Calculated properties

When the N$_{O}$–Si$_{Y}$ center in bixbyite Y$_2$O$_3$ (charge 0, on the Y site with 6 O at 2.25 to 2.33 Å) is calculated with r²SCAN (remark: such values missed their lab check), the O 1s binding energy shift relative to defect-free bulk in the initial-state approximation (single atom 3.9 Å from the defect centre) is 0.03 eV and the O 1s binding energy shift relative to defect-free bulk in the initial-state approximation (single atom 5.0 Å from the defect centre) is -0.26 eV.
When the Hf$_{Zr}$–F$_{i}$ center in monoclinic ZrO$_2$ (charge -1) is calculated with r²SCAN (remark: such values missed their lab check), the initial-state O 1s BE shift vs. pristine bulk (one atom at 1.5 Å from the defect center, lower-valued of 2 distinct environments there) is -0.31 eV, the O 1s BE shift vs. defect-free bulk in the initial-state approximation (single atom 1.5 Å from the defect centre, higher-valued of 2 environments at this distance) is -0.15 eV, the initial-state O 1s BE shift vs. pristine bulk (one atom at 2.5 Å from the defect center, lower-valued of 2 distinct environments there) is -0.26 eV, the O 1s BE shift vs. defect-free bulk in the initial-state approximation (single atom 2.5 Å from the defect centre, higher-valued of 2 environments at this distance) is -0.17 eV, the O 1s binding energy shift relative to defect-free bulk in the initial-state approximation (single atom 2.8 Å from the defect centre) is -0.29 eV and the O 1s binding energy shift relative to defect-free bulk in the initial-state approximation (single atom 3.2 Å from the defect centre) is -0.17 eV.
We ran r²SCAN on Y on Hf's site next to interstitial Cu in monoclinic HfO2 (P21/c) (charge -2) (remark: such values missed their lab check) and found that its O 1s binding energy shift relative to defect-free bulk in the initial-state approximation (single atom 1.6 Å from the defect centre) is -0.41 eV, its O 1s binding energy shift relative to defect-free bulk in the initial-state approximation (single atom 1.9 Å from the defect centre) is -0.41 eV, its initial-state contribution to the O 1s XPS binding-energy shift from the pristine crystal, averaged over 2 atoms 2.3 Å from the defect centre is -0.62 eV, its O 1s binding energy shift relative to defect-free bulk in the initial-state approximation (single atom 2.6 Å from the defect centre) is 0.26 eV, its O 1s binding energy shift relative to defect-free bulk in the initial-state approximation (single atom 3.1 Å from the defect centre) is -0.79 eV and its initial-state contribution to the O 1s XPS binding-energy shift from the pristine crystal, averaged over 2 atoms 3.3 Å from the defect centre is -0.53 eV.
When the point defect Sc$_{La}$ in hexagonal La$_2$O$_3$ (charge 0) is calculated with r²SCAN (remark: such values missed their lab check), the mean O 1s BE shift vs. defect-free bulk in the initial-state approximation (3 atoms 2.0 Å from the defect centre, lower-valued of 2 groups at this distance) is 0.17 eV, the O 1s BE shift vs. defect-free bulk in the initial-state approximation (single atom 2.0 Å from the defect centre, higher-valued of 2 environments at this distance) is 0.32 eV and the initial-state contribution to the O 1s XPS binding-energy shift from the pristine crystal, averaged over 3 atoms 3.2 Å from the defect centre is -0.16 eV.
We ran r²SCAN on a vacancy of O next to interstitial H in cubic Sc2O3 (Ia-3) (charge +1) (remark: such values missed their lab check; the H fills the vacancy) and found that its O 1s binding energy shift relative to defect-free bulk in the initial-state approximation (single atom 2.6 Å from the defect centre) is 0.37 eV, its initial-state contribution to the O 1s XPS binding-energy shift from the pristine crystal, averaged over 3 atoms 2.7 Å from the defect centre is 0.36 eV, its O 1s binding energy shift relative to defect-free bulk in the initial-state approximation (single atom 2.8 Å from the defect centre) is 0.36 eV, its initial-state contribution to the O 1s XPS binding-energy shift from the pristine crystal, averaged over 4 atoms 3.2 Å from the defect centre is 0.26 eV, its initial-state contribution to the O 1s XPS binding-energy shift from the pristine crystal, averaged over 2 atoms 3.4 Å from the defect centre is 0.23 eV and its O 1s binding energy shift relative to defect-free bulk in the initial-state approximation (single atom 4.0 Å from the defect centre) is 0.34 eV.
We ran r²SCAN on the C$_{O}$–Hf$_{Al}$ center in α-Al$_2$O$_3$ (charge +1) (remark: such values missed their lab check) and found that its O 1s binding energy shift relative to defect-free bulk in the initial-state approximation (single atom 4.6 Å from the defect centre) is 0.56 eV and its O 1s binding energy shift relative to defect-free bulk in the initial-state approximation (single atom 5.4 Å from the defect centre) is 0.56 eV.
When Al on Si's site next to P on Si's site in HfSiO4 (I41/amd) (charge 0) is calculated with r²SCAN (remark: such values missed their lab check), the O 1s binding energy shift relative to defect-free bulk in the initial-state approximation (single atom 4.1 Å from the defect centre) is -0.03 eV and the O 1s binding energy shift relative to defect-free bulk in the initial-state approximation (single atom 4.2 Å from the defect centre) is 0.08 eV.